Calculated properties

When Nb2O5 (space group C2221) is calculated with r²SCAN+rVV10, the calculated density is 5.33 g/cm^3 and the crystal binding energy relative to isolated atoms is 6.88 eV atom⁻¹. As measured, Nb2O5 (phase not stated) has a density of 4.47 g/cm³ (theoretical (fully dense)) and a cohesive energy of 6.85 eV per atom (atomization enthalpy at 298 K, from measured heats, thermochemical cycle).

We ran r2SCAN on Ga5CrTi2 (space group P4/mmm) and found that its calculated density is 6.86 g/cm^3, its energy relative to competing phases is 43 meV atom⁻¹, its crystal binding energy relative to isolated atoms is 3.73 eV atom⁻¹ and its total density of states (TDOS) at EF is 0.46 per eV per atom.

When Zr3PbO2 (space group C2/m) is calculated with r²SCAN+rVV10, the calculated density is 8.45 g/cm^3, the energy relative to competing phases is 53 meV atom⁻¹, the crystal binding energy relative to isolated atoms is 6.52 eV atom⁻¹ and the total density of states (TDOS) at EF is 0.19 per eV per atom.

We ran HSE06 on Na21CdZr12O37N (space group Pm) and found that its calculated density is 4.15 g/cm^3.

We ran r2SCAN on ScSi3N5 (space group Pnma) and found that its calculated density is 3.16 g/cm^3, its energy relative to competing phases is 86 meV atom⁻¹ and its crystal binding energy relative to isolated atoms is 6.06 eV atom⁻¹.

When MoVC (space group Pca2_1) is calculated with r2SCAN, the calculated density is 7.59 g/cm^3, the energy relative to competing phases is 38 meV atom⁻¹, the crystal binding energy relative to isolated atoms is 6.36 eV atom⁻¹ and the total density of states (TDOS) at EF is 0.52 per eV per atom.

We ran r²SCAN+rVV10 on Sn3Bi2Te3 (space group Pm-3m) and found that its calculated density is 7.54 g/cm^3, its energy relative to competing phases is 76 meV atom⁻¹, its crystal binding energy relative to isolated atoms is 3.01 eV atom⁻¹ and its total density of states (TDOS) at EF is 0.19 per eV per atom.

We ran r²SCAN+U on Ni4ZnO5 (space group C2/m) and found that its calculated density is 6.81 g/cm^3.

We ran r²SCAN+rVV10 on Mn2HfSe4 (space group P2/m) and found that its calculated density is 6.53 g/cm^3, its energy relative to competing phases is 3 meV atom⁻¹ and its crystal binding energy relative to isolated atoms is 4.68 eV atom⁻¹.

When W2TaMn5O12 (space group P1) is calculated with r²SCAN+U, the calculated density is 7.52 g/cm^3.

When ReHfBa2O6 (space group Fm-3m) is calculated with r2SCAN, the calculated density is 8.79 g/cm^3 and the crystal binding energy relative to isolated atoms is 6.49 eV atom⁻¹.

We ran r2SCAN on Mo2Zr2Si (space group P2_1/m) and found that its calculated density is 7.55 g/cm^3, its energy relative to competing phases is 78 meV atom⁻¹, its crystal binding energy relative to isolated atoms is 5.91 eV atom⁻¹ and its total density of states (TDOS) at EF is 0.57 per eV per atom.